Simulation summary

When GaSb4P2As3 [Imm2] is calculated with DFT (PBEsol), the average DOS within approximately ±0.2 eV of the Fermi level is 0.329 states/eV per atom.